Relaxed structures from a DFT study of an As vacancy near the interface of Al2O3 on In0.5Ga0.5As(110)

They can include metastable forms and reference structures, such as a clean host or a free molecule. Learned potentials proposed many of the starting structures, and made any amorphous part.

A periodic cell (Al120As107Ga60H8In48O180, net moment 1 μB), relaxed in HSE06:
523
Lattice="11.849 12.4576 0 -11.849 12.4576 0 0.4713 -0.3127 30.4117" pbc="T T T"
As 1.606 4.125 0.23
As 1.614 8.227 0.215
As -4.49 8.258 0.192
As 7.353 8.263 0.194
As 1.628 16.581 0.175
As 1.617 20.685 0.213
As -10.232 12.429 0.341
As 1.615 12.429 0.332
As -4.048 16.6 0.445
As 7.814 16.6 0.439
Ga 3.069 6.176 0.526
Ga 3.081 18.639 0.508
Ga -2.946 6.453 0.668
Ga -2.91 10.031 0.724
Ga 8.943 10.031 0.727
Ga -2.783 14.367 0.655
Ga 9.081 14.373 0.656
Ga -2.956 18.913 0.67
As -4.112 12.283 0.848
As 7.754 12.286 0.844
Ga -9.137 10.291 0.876
Ga 2.711 10.291 0.871
Ga -9.129 14.547 0.938
Ga 2.733 14.545 0.901
H -3.294 12.294 2.126
H 8.574 12.297 2.12
In 0.209 16.578 2.384
In 0.215 4.122 2.456
In -5.79 8.2 2.482
In 0.262 8.218 2.462
In 6.052 8.201 2.483
In -11.69 12.348 2.528
In 0.152 12.354 2.515
In -5.751 16.611 2.515
In 6.112 16.611 2.507
In 0.264 20.665 2.46
As -1.417 6.196 2.582
As 4.424 6.158 2.613
As 4.405 10.251 2.645
As 4.455 14.562 2.64
As -1.423 18.648 2.577
As 4.435 18.612 2.595
As -1.366 2.021 2.658
As -7.447 10.243 2.651
As -1.415 10.238 2.656
In -6.022 12.389 2.72
In 5.845 12.388 2.711
As -1.376 14.482 2.651
As -7.41 14.566 2.679
As -1.408 22.688 2.657
As -4.235 8.22 4.612
As 1.723 8.206 4.643
As 7.609 8.219 4.61
As 1.708 12.38 4.645
As -4.214 16.54 4.64
As 7.651 16.541 4.632
As 1.678 16.552 4.6
As 1.724 20.651 4.64
As 1.664 4.1 4.693
Ga 3.105 6.13 4.694
Ga -2.825 6.165 4.652
Ga -8.791 10.281 4.738
Ga -2.879 10.297 4.673
Ga 3.06 10.291 4.731
Ga 8.981 10.289 4.673
As -10.138 12.374 4.661
As -4.279 12.384 4.701
As 7.595 12.382 4.69
Ga -2.87 14.452 4.672
Ga 3.056 14.487 4.711
Ga 8.999 14.457 4.677
Ga -2.836 18.619 4.651
Ga 3.117 18.585 4.674
Ga -8.808 14.493 4.757
As -1.492 6.144 6.74
In -5.812 8.208 6.715
In 0.08 8.23 6.679
In 6.024 8.202 6.71
As -1.513 10.314 6.73
In 0.099 12.378 6.713
As -1.51 14.441 6.749
In -5.816 16.513 6.732
In 0.09 16.517 6.688
In 6.057 16.519 6.725
As -1.503 18.592 6.737
As 4.451 18.584 6.744
In 0.092 20.667 6.685
As -1.491 22.756 6.724
In 0.115 24.829 6.737
As -1.481 1.986 6.754
In 0.103 4.071 6.828
As 4.43 6.124 6.768
As -7.404 10.291 6.778
As 4.459 10.302 6.768
In -5.841 12.391 6.815
In 6.048 12.389 6.804
As -7.449 14.465 6.83
As 4.436 14.456 6.771
Ga -2.85 6.128 8.817
Ga 2.989 6.117 8.783
As -4.22 8.208 8.798
As 1.672 8.222 8.761
As 7.635 8.204 8.778
Ga -8.801 10.282 8.828
Ga -2.891 10.308 8.798
Ga 3.055 10.287 8.808
Ga 8.994 10.294 8.792
As -10.17 12.361 8.836
As 1.683 12.362 8.802
Ga -2.873 14.428 8.84
Ga 3.041 14.446 8.83
As -4.25 16.498 8.834
As 1.662 16.51 8.793
As 7.639 16.506 8.815
Ga -2.867 18.571 8.82
Ga 3.045 18.58 8.78
As 1.679 20.662 8.767
As -4.275 12.383 8.902
As 7.651 12.386 8.87
Ga -8.839 14.468 8.911
Ga 9.044 14.458 8.855
As 1.609 4.066 9.018
As 4.454 6.1 10.78
In 0.053 8.207 10.811
As 4.444 18.565 10.81
In 0.093 20.661 10.848
As -1.448 2.018 10.949
As -1.498 6.105 10.902
In -5.822 8.185 10.87
In 6.046 8.205 10.852
As -7.409 10.264 10.876
As -1.529 10.295 10.851
As 4.454 10.277 10.852
In 0.1 12.35 10.889
In 6.015 12.377 10.919
In 11.941 12.353 10.927
As -1.514 14.416 10.925
As 4.408 14.43 10.902
In -5.859 16.421 10.915
In 0.095 16.48 10.902
In 6.026 16.484 10.883
As -1.495 18.566 10.89
As -1.518 22.734 10.858
In -5.919 12.41 10.981
As -7.574 14.457 11.045
In 0.191 4.103 11.341
Ga 3.308 6.541 12.84
As 1.671 8.311 12.882
Ga -2.988 10.29 12.854
Ga 3.157 10.328 12.948
Ga 8.868 10.289 12.856
Ga -2.915 18.519 12.928
Ga 3.093 18.547 12.859
As 1.724 20.611 12.889
Ga -2.895 6.089 12.95
As 7.58 8.147 12.961
As -4.272 8.158 12.973
Ga -8.716 10.208 12.969
As -10.14 12.228 12.996
As 1.73 12.337 12.957
As 7.521 12.358 13.043
Ga -2.895 14.373 13.008
Ga 3.094 14.41 13.016
Ga 8.968 14.375 12.977
As -4.278 16.455 12.992
As 1.733 16.482 12.957
As 7.579 16.468 12.981
As -4.337 12.356 13.06
Ga -8.938 14.4 13.218
In 0.518 3.859 14.409
In -0.096 8.104 14.821
As -1.591 10.21 14.829
In -0.038 20.606 14.81
As -1.617 22.646 14.848
As -1.312 2.003 14.893
As -1.38 5.861 14.879
In 0.025 12.238 14.932
In 11.82 12.225 14.939
As 4.334 6.064 14.967
As 4.514 10.269 15.041
As -1.387 14.394 14.997
In 0.167 16.466 15.045
As -1.515 18.474 14.957
As 4.358 18.547 14.968
In -5.841 8.121 15.08
In 6.004 8.128 15.065
As -7.346 10.247 15.062
As 4.447 14.383 15.145
In -5.851 16.441 15.099
In 5.979 16.476 15.075
As -7.376 14.352 15.198
In -5.646 12.332 15.387
In 6.206 12.375 15.365
Ga 2.503 6.312 16.643
Ga 2.764 9.932 16.744
Ga 2.556 18.779 16.654
Ga -9.095 9.938 16.77
Ga -2.775 5.983 16.948
Ga -2.885 10.226 16.919
Ga 8.947 10.239 16.935
As 7.892 16.291 16.926
As 1.417 4.11 17.048
As -10.176 12.219 16.956
As 1.694 12.215 16.96
Ga -9.023 14.412 17.02
Ga 2.826 14.408 17.02
As -3.959 16.256 16.973
Ga -2.864 18.446 17.026
As 1.069 8.207 17.061
As 1.076 20.642 17.076
As -4.22 8.029 17.165
As 7.572 8.042 17.189
Ga 9.569 14.327 17.167
Ga -2.27 14.195 17.31
As 1.475 16.6 17.321
As 7.882 12.449 17.418
As -4.009 12.38 17.461
O 3.522 6.633 18.232
H -8.37 9.482 18.224
H 3.502 9.465 18.182
O 3.556 19.107 18.246
O -1.474 9.989 18.287
H -4.758 16.34 18.255
H 7.166 16.343 18.253
O -1.488 22.434 18.293
O -1.084 2.78 18.418
O -1.098 15.274 18.464
O -1.89 5.526 18.802
O -1.898 17.995 18.846
O -8.449 13.918 18.903
O 3.411 13.923 18.905
Al -0.551 4.393 19.004
O -1.338 12.938 19.012
O 10.481 12.903 19.074
O -6.874 16.559 19.109
O 4.988 16.562 19.112
Al -0.538 16.882 19.084
Al -0.828 11.344 19.204
Al 11.023 11.328 19.21
Al 3.854 7.988 19.345
Al -9.735 12.591 19.303
Al 2.123 12.601 19.31
Al 3.811 5.357 19.379
Al 3.828 17.821 19.389
Al 3.866 20.449 19.366
Al -4.768 8.462 19.621
Al 7.059 8.477 19.628
O -6.573 9.085 19.575
O 5.255 9.091 19.579
Al -2.079 9.122 19.728
O -3.762 9.891 19.687
O 8.077 9.901 19.68
Al -2.089 21.575 19.739
O 0.82 11.193 19.767
O 0.823 23.627 19.765
Al -0.692 1.803 19.937
O -3.046 7.676 19.857
O -3.07 20.139 19.868
Al -0.678 14.282 19.955
Al -7.837 15.188 19.966
Al 4.023 15.193 19.975
O -5.549 11.603 20.086
O 6.297 11.611 20.069
O 2.775 4.135 20.174
Al -2.836 6.037 20.215
O -8.594 11.262 20.209
O 3.251 11.267 20.201
O 2.806 16.607 20.215
Al -2.853 18.506 20.249
O 1.11 1.368 20.256
O 2.292 8.376 20.286
O 1.119 13.837 20.265
O 2.297 20.821 20.305
O 0.716 5.724 20.371
O 4.554 6.632 20.383
Al -6.933 10.624 20.376
Al 4.913 10.634 20.376
O -5.913 14.797 20.417
O 5.941 14.799 20.423
Al -5.617 16.517 20.365
Al 6.244 16.518 20.369
O 0.703 18.172 20.404
O 4.565 19.091 20.403
O -4.488 5.411 20.494
Al 1.929 10.104 20.525
O -4.504 17.871 20.51
Al 1.936 22.552 20.532
O -0.908 3.612 20.682
O -0.546 8.561 20.669
O -0.902 16.07 20.733
O -0.553 21.001 20.681
O 10.094 10.738 20.772
O -1.748 10.764 20.758
Al -3.734 11.229 20.753
Al 8.126 11.23 20.757
Al -5.52 13.174 20.767
Al 6.333 13.174 20.767
Al 0.808 7.41 20.855
Al 0.808 19.864 20.875
O -3.789 13.019 21.111
O 8.061 13.015 21.118
Al 1.662 4.648 21.449
O -5.095 7.973 21.4
O 6.734 7.978 21.399
Al -5.939 6.391 21.549
Al 5.893 6.391 21.54
Al 1.673 17.107 21.475
O -1.169 13.664 21.679
O 10.683 13.686 21.692
O -8.302 14.645 21.653
O 3.554 14.637 21.657
Al 1.857 1.816 21.776
O -2.001 5.944 21.834
Al 1.866 14.276 21.789
O -6.456 17.036 21.848
O 5.419 17.039 21.861
O -2.014 18.408 21.863
Al -0.634 9.97 21.964
Al -0.633 22.417 21.972
O 1.227 9.979 22.145
O -6.842 10.205 22.134
O 5.004 10.213 22.133
O -6.613 12.895 22.069
O 5.245 12.893 22.072
Al -1.612 4.216 22.201
Al -2.819 13.894 22.233
Al 9.03 13.896 22.234
Al -1.621 16.681 22.234
O 1.227 22.428 22.151
O -4.072 10.518 22.392
O 7.773 10.517 22.393
O 1.14 3.235 22.487
O 1.152 15.693 22.507
Al -5.356 9.272 22.555
Al 6.486 9.275 22.556
O -3.085 15.624 22.61
O 8.763 15.628 22.599
O 2.62 5.466 22.686
O 0.583 7.096 22.678
O 2.63 17.929 22.703
O 0.586 19.552 22.698
O -10.421 12.992 22.949
Al -1.204 7.173 22.968
Al 11.481 12.902 23.05
O 1.429 12.991 22.954
Al -7.029 14.457 22.975
Al 4.826 14.456 22.979
Al -1.2 19.632 22.988
O 5.166 6.642 23.119
Al -0.366 12.902 23.05
O 5.176 19.103 23.126
O -1.399 8.903 23.174
Al -7.075 11.636 23.248
O -1.398 21.36 23.188
Al 4.314 5.066 23.298
O -0.783 11.263 23.288
O 11.068 11.262 23.29
Al 4.775 11.638 23.252
Al 4.328 17.527 23.308
O -0.706 4.408 23.691
Al 1.978 9.694 23.716
O -2.889 12.922 23.712
O 8.96 12.922 23.712
O -0.7 16.867 23.713
Al 1.979 22.151 23.722
O 2.894 8.21 23.828
O 2.898 20.669 23.839
Al 1.966 6.648 23.884
Al -3.876 11.417 23.944
Al 7.974 11.417 23.945
O -5.392 14.457 23.872
O 6.462 14.459 23.872
Al 1.973 19.107 23.902
O -7.559 15.909 24.014
O 4.292 15.909 24.018
O -8.636 10.934 24.133
O 3.212 10.934 24.134
O -7.752 13.228 24.148
O 4.1 13.226 24.15
Al -4.236 15.783 24.107
Al 7.618 15.788 24.1
O -5.685 8.747 24.182
O 6.158 8.743 24.18
O -5.574 11.728 24.188
O 6.276 11.727 24.193
Al 0.476 3.023 24.268
Al 0.482 15.48 24.286
O -0.65 1.583 24.359
Al 4.532 7.674 24.382
O -0.653 14.045 24.355
Al 4.538 20.136 24.388
Al 2.36 13.05 24.48
Al -9.493 13.053 24.474
O -1.718 6.729 24.592
Al -1.115 10.063 24.587
O -4.911 17.232 24.648
O 6.938 17.232 24.648
O -1.71 19.187 24.611
Al -1.114 22.524 24.594
O 2.073 2.273 24.936
O 3.606 6.048 24.881
O 0.71 9.713 24.909
O -2.965 10.307 24.946
O 2.077 14.726 24.945
O 3.617 18.508 24.892
O 0.712 22.175 24.915
O 8.886 10.312 24.95
Al -0.607 5.362 25.231
Al -2.323 13.77 25.222
Al 9.529 13.769 25.221
Al -5.824 13.171 25.258
Al 6.031 13.176 25.257
O -3.016 15.403 25.347
O 8.837 15.403 25.342
Al -0.599 17.819 25.252
O 0.914 6.421 25.366
O 0.922 18.879 25.382
Al -8.141 15.279 25.548
Al 3.709 15.281 25.554
O 0.247 3.867 25.826
O 0.256 16.323 25.846
Al -5.282 8.519 25.898
Al 6.562 8.516 25.897
Al -8.521 11.066 25.974
Al 3.327 11.059 25.974
O -9.788 12.298 26.031
O 2.062 12.293 26.035
O -4.117 12.964 25.951
O 7.733 12.967 25.953
O -4.309 7.025 26.066
Al -2.559 7.052 26.131
O -7.017 8.193 26.109
O 4.827 8.188 26.105
O -4.31 19.482 26.069
Al -2.561 19.507 26.143
O -6.911 11.487 26.298
O 4.935 11.482 26.301
O -6.833 14.285 26.323
O 5.02 14.285 26.323
Al -4.99 17.784 26.28
Al 6.862 17.785 26.28
O -1.063 10.337 26.363
O -1.063 22.794 26.371
Al 3.789 5.64 26.614
Al 3.794 18.099 26.624
O 3.001 4.014 26.711
O -1.629 5.675 26.737
O 3.005 16.474 26.72
O -1.633 18.127 26.749
O 2.528 9.739 26.818
Al 0.663 9.968 26.763
Al -2.851 10.12 26.77
Al 8.996 10.118 26.774
O 2.532 22.201 26.82
Al 0.665 22.428 26.768
O -4.698 9.837 26.907
O 7.15 9.833 26.907
O -1.745 13.903 26.871
O 10.105 13.902 26.871
O 5.376 5.463 27.056
Al 1.188 6.837 27.116
Al 8.994 15.524 27.147
O 5.383 17.92 27.064
Al 1.194 19.298 27.13
Al 1.328 3.691 27.21
Al -2.856 15.527 27.152
Al 1.335 16.149 27.237
O -2.385 8.389 27.262
O -2.386 20.846 27.27
O 2.904 6.988 27.41
O 2.911 19.449 27.418
Al 3.747 8.587 27.492
O -4.116 16.777 27.478
O 7.737 16.776 27.476
Al 3.752 21.05 27.494
O 0.312 8.294 27.572
O 0.315 20.755 27.579
Al 5.768 10.748 27.672
Al -6.08 10.751 27.672
Al -3.921 12.819 27.713
Al 7.928 12.818 27.715
O 0.954 2.009 27.809
Al -10.084 12.808 27.805
Al 1.765 12.804 27.811
O 0.952 14.459 27.815
O 0.76 5.285 27.926
O 0.758 17.749 27.939
O -2.765 11.49 27.962
O 0.506 11.484 27.952
O 9.084 11.489 27.965
O 0.508 23.946 27.954
Al -6.888 13.681 28.069
Al 4.965 13.68 28.069
Al -0.754 1.883 28.24
O -8.454 13.018 28.248
O 3.397 13.024 28.25
Al -0.756 14.337 28.243
O -1.438 3.532 28.301
Al -0.977 5.231 28.326
O 6.292 12.349 28.281
O -5.557 12.352 28.281
O -3.79 14.462 28.271
O 8.061 14.462 28.27
O -1.439 15.988 28.311
Al -0.978 17.688 28.338
O -7.088 9.592 28.459
O 4.759 9.586 28.456
Al -1.177 8.268 28.605
Al -1.176 20.727 28.611
Al -1.12 11.499 28.775
Al 10.73 11.501 28.776
Al -4.889 15.784 28.848
Al 6.964 15.785 28.846
O -6.409 15.04 29.002
O 5.445 15.038 29.004
O -1.333 6.618 29.332
O -1.335 19.078 29.34
O -1.272 9.827 29.476
O -1.153 13.184 29.495
O 10.702 13.188 29.494
O -1.269 22.287 29.479
H 4.607 5.858 29.78
H 4.619 18.33 29.763
